Simulation summary

PBEsol+DMFT gives a neutral Pt vacancy (site 2 of 5) in CrRhPt14 [P4/mmm] (32-atom cell) a largest lasting moment of a d shell in the paramagnet of 3.608 μB and a largest instantaneous moment of a d shell of 3.827 μB. PBEsol+DMFT predicts that Seᵢ (q = 0) in Ta₃CrSe₈ [P-6m2] (36-atom cell) (remark: not the ground state) has a largest lasting moment of a d shell in the paramagnet of 2.273 μB and a largest instantaneous moment of a d shell of 2.851 μB. PBEsol+DMFT predicts that Fe₂PtPdSiGe [P4mm] has a largest lasting moment of a d shell in the paramagnet of 1.689 μB, a largest instantaneous moment of a d shell of 2.237 μB and a mass enhancement of the quasiparticles of 3.906. PBEsol+DMFT predicts that FeCu₄Se₂S₂ [Fmm2] (remark: doubtful: differences from other cells or methods may come from unequal k-meshes, smearings or other settings) has a largest lasting moment of a d shell in the paramagnet of 2.832 μB and a largest instantaneous moment of a d shell of 3.004 μB. PBEsol+DMFT gives a (100) slab of SrFe₂NAs [Cmcm] (5.8 Å film) a largest lasting moment of a d shell in the paramagnet of 1.391 μB, a largest instantaneous moment of a d shell of 2.147 μB and a mass enhancement of the quasiparticles of 2.653. PBEsol+DMFT predicts that Nb_Bi in Bi₂O₂Te [I4/mmm] (1 in 10) has a largest lasting moment of a d shell in the paramagnet of 0.773 μB and a largest instantaneous moment of a d shell of 1.626 μB. PBEsol+DMFT gives Cu₂MnSiSe₄ [Pmn2₁] a largest lasting moment of a d shell in the paramagnet of 4.822 μB and a largest instantaneous moment of a d shell of 4.841 μB. PBEsol+DMFT gives a (001) slab of Ca₄Rh₂Zn₃ [C2/m] (13.1 Å film) a largest lasting moment of a d shell in the paramagnet of 0.018 μB, a largest instantaneous moment of a d shell of 0.919 μB and a mass enhancement of the quasiparticles of 1.014. PBEsol+DMFT predicts that CaRuO4 [I41] has a largest lasting moment of a d shell in the paramagnet of 1.270 μB and a largest instantaneous moment of a d shell of 1.954 μB. PBEsol+DMFT predicts that Heusler TiCo₂Al [Fm-3m] has a largest lasting moment of a d shell in the paramagnet of 0.340 μB, a largest instantaneous moment of a d shell of 1.581 μB and a mass enhancement of the quasiparticles of 1.634. PBEsol+DMFT predicts that IrNi₆Ag₅ [Immm] has a largest lasting moment of a d shell in the paramagnet of 0.408 μB, a largest instantaneous moment of a d shell of 1.025 μB and a mass enhancement of the quasiparticles of 2.270. PBEsol+DMFT predicts that Ni_Pt (site 2 of 2) in FeRh₅Pt₄ [P4/mmm] (12.5% Ni) (remark: not the ground state) has a largest lasting moment of a d shell in the paramagnet of 2.098 μB and a largest instantaneous moment of a d shell of 2.561 μB. PBEsol+DMFT predicts that LaCuCoP₂ [I-4m2] has a largest lasting moment of a d shell in the paramagnet of 0.210 μB and a largest instantaneous moment of a d shell of 1.382 μB. PBEsol+DMFT predicts that Fe_Mn in MnAl [Pm-3m] (1 in 16) has a largest lasting moment of a d shell in the paramagnet of 2.644 μB and a largest instantaneous moment of a d shell of 3.011 μB. PBEsol+DMFT predicts that a neutral As-on-Rh antisite in ZrRhAs [F-43m] (24-atom cell) has a largest lasting moment of a d shell in the paramagnet of 0.039 μB and a largest instantaneous moment of a d shell of 1.194 μB. PBEsol+DMFT gives VNiGe [Pnma] a largest lasting moment of a d shell in the paramagnet of 0.423 μB, a largest instantaneous moment of a d shell of 1.974 μB and a mass enhancement of the quasiparticles of 1.431. PBEsol+DMFT gives Ag₄CoIr₃Te₈ [R-3m] a largest lasting moment of a d shell in the paramagnet of 0.131 μB and a largest instantaneous moment of a d shell of 1.313 μB. PBEsol+DMFT gives Co_As in Cu₃AsS₄ [P-43m] (1 in 4) a largest lasting moment of a d shell in the paramagnet of 0.601 μB and a largest instantaneous moment of a d shell of 1.624 μB. PBEsol+DMFT gives Fe₂Te [P-3m1] a largest lasting moment of a d shell in the paramagnet of 2.261 μB and a largest instantaneous moment of a d shell of 2.569 μB. PBEsol+DMFT gives C_N (site 3 of 4) in NbW₃Al₂N₆ [R3] (16.7% C) a largest lasting moment of a d shell in the paramagnet of 0.038 μB and a largest instantaneous moment of a d shell of 1.575 μB. PBEsol+DMFT gives a (100) slab of Cr₈N [P4₂/mnm] (4.1 Å film) a largest lasting moment of a d shell in the paramagnet of 1.048 μB, a largest instantaneous moment of a d shell of 2.422 μB and a mass enhancement of the quasiparticles of 1.728. PBEsol+DMFT predicts that LaNi2O4 [C2/c] has a largest lasting moment of a d shell in the paramagnet of 1.437 μB and a largest instantaneous moment of a d shell of 1.651 μB. PBEsol+DMFT predicts that Al_Fe (q = 0) in FeCo₃Al₂ [P4/mmm] (24-atom cell) has a largest lasting moment of a d shell in the paramagnet of 2.601 μB and a largest instantaneous moment of a d shell of 2.805 μB. PBEsol+DMFT gives a (001)-cut slab of Fe₃Co₄ (about 10 Å thick ({100} on the underlying cubic axes), with Mn for the outermost Co) a largest lasting moment of a d shell in the paramagnet of 3.831 μB and a largest instantaneous moment of a d shell of 3.933 μB. PBEsol+DMFT predicts that Ta₂CrMo₂Fe [C2/m] has a largest lasting moment of a d shell in the paramagnet of 0.892 μB, a largest instantaneous moment of a d shell of 2.000 μB and a mass enhancement of the quasiparticles of 1.448. PBEsol+DMFT gives a (10-10) slab of MnGe [P6/mmm] (7.2 Å film) a largest lasting moment of a d shell in the paramagnet of 2.485 μB and a largest instantaneous moment of a d shell of 2.951 μB. PBEsol+DMFT gives WMo₃S₂Te₆ [P3m1] a largest lasting moment of a d shell in the paramagnet of 0.111 μB and a largest instantaneous moment of a d shell of 1.782 μB. PBEsol+DMFT gives Mn_Ru in Ba₂MgRuO₆ [Fm-3m] (1 in 4) (remark: not the ground state) a largest lasting moment of a d shell in the paramagnet of 2.854 μB and a largest instantaneous moment of a d shell of 3.116 μB. PBEsol+DMFT gives RbMgCrF₆ [P312] a largest lasting moment of a d shell in the paramagnet of 2.930 μB and a largest instantaneous moment of a d shell of 3.012 μB. PBEsol+DMFT gives Ti2Ga5 [P4/mbm] a largest lasting moment of a d shell in the paramagnet of 0.274 μB, a largest instantaneous moment of a d shell of 1.650 μB and a mass enhancement of the quasiparticles of 1.244. PBEsol+DMFT gives Mo_Fe in Sc₃FeC₃ [Cmcm] (1 in 4) a largest lasting moment of a d shell in the paramagnet of 0.594 μB and a largest instantaneous moment of a d shell of 1.807 μB. PBEsol+DMFT predicts that the (001) surface of Pt2Ni [I41/amd] (17.1 Å film) has a largest lasting moment of a d shell in the paramagnet of 0.616 μB, a largest instantaneous moment of a d shell of 1.081 μB and a mass enhancement of the quasiparticles of 1.606.